We ran HSE06 on BaLaCuS3 (Pnma) and found that its formation energy per atom is -1.94 eV per atom.
When GaZnCo (P4/nmm) is calculated with r2SCAN, the formation energy per atom is -0.03 eV per atom.
When Au (Fm-3m) is calculated with revTPSS, the magnetic moment per atom is 0.00 μB/atom.
When SrPbO2 (P21/c) (temperature: 300) is calculated with r2SCAN+rVV10, the largest principal value of the r2SCAN BTE lattice thermal conductivity tensor at 300 K is 2.53 W m⁻¹ K⁻¹, the isotopically pure average lattice thermal conductivity at 300 K (r2SCAN, BTE) is 2.03 W m⁻¹ K⁻¹, the relative weight of four-phonon processes in the scattering of heat-conducting phonons at 300 K (r2SCAN Boltzmann transport) is 10.7 % and the cutoff MFP giving half of the total lattice thermal conductivity at 300 K by the BTE with the r2SCAN meta-GGA is 23.6 nm.
When Ag2ICl2 (Immm) is calculated with r2SCAN, the magnetic moment per atom is 0.00 μB/atom.
We ran r2SCAN on Zr3Sc5N8 (R-3m) and found that its electron-phonon resistivity at 300 K is 11.8 μΩ·cm.
When Ba2CaP2 (Cmc21) (temperature: 300) is calculated with HSE06, the lattice thermal conductivity along the c axis at 300 K (BTE, HSE06) is 1.68 W m⁻¹ K⁻¹.
When Al2La2Ge3 (R-3m) is calculated with r2SCAN, the calculated band gap is 0.00 eV.
We ran r2SCAN on Sc3SiSe2 (Immm) and found that its volumetric mass density is 4.33 g/cm^3, its energy above the convex hull of competing phases is -1 meV/atom, its cohesive energy (E_coh) is 5.18 eV per atom and its electronic DOS g(EF) is 0.32 per eV per atom.
We ran r2SCAN+rVV10 on the Au2TeSe2(101) surface (C2/m) and found that its work function Φ is 5.19 eV.
When NbTa2B4 (Immm) is calculated with Meep, on r2SCAN, the WGP ER (λ = 365 nm) is 31.7 dB and the WGP transmittance at 365 nm is 65 %.
When MgLu2Te4 (Fd-3m) is calculated with r2SCAN, the atomic volume is 33.8 Å3/atom.
When the AlRh2Sr2(100) surface (C2/c) is calculated with r2SCAN, the surface energy is 0.85 J/m^2.
We ran r2SCAN, harmonic on Ba3GeO5 (I4/mcm) and found that its lowest zone-centre optical mode frequency calculated with r2SCAN (negative if imaginary) is -37 cm^-1, its ω_max(Γ) (r2SCAN, no LO-TO splitting) is 754 cm^-1, its lowest r2SCAN phonon frequency at zone-boundary points q = G/2 (negative if imaginary) is -81 cm^-1, its phonon ω_min (r2SCAN, negative if imaginary, else 0) is -81 cm^-1 and its r²SCAN maximum phonon frequency ω_max is 774 cm^-1.
When Nb3Ta (Fm-3m) is calculated with G₀W₀@r2SCAN, the hot-electron lifetime at 2 eV (G0W0) is 7.2 fs, the mean free path for inelastic scattering of 2 eV electrons at the G0W0 level is 4.7 nm, the mean free path for inelastic scattering of 5 eV electrons at the G0W0 level is 0.8 nm, the hot-hole lifetime at 2 eV (G0W0) is 3.1 fs and the G0W0 hole inelastic mean free path at 2 eV is 1.3 nm.
When spinel CoFe2O4 (Fd-3m) is calculated with Boltzmann equation in r2SCAN+U (remark: without scattering by spins), the κ_lat anisotropy ratio (max/min) at 300 K from BTE calculations using r2SCAN with a Hubbard U correction is 1.00, the lowest directional κL at 300 K (r2SCAN+U, phonon BTE) is 22.41 W m⁻¹ K⁻¹ and the isotropically averaged lattice contribution to the thermal conductivity at 300 K (DFT+U, r2SCAN functional) is 22.4 W m⁻¹ K⁻¹. In the lab, it shows a thermal conductivity of 6.28 W/(m K) (inverse spinel, 298 K, approximate).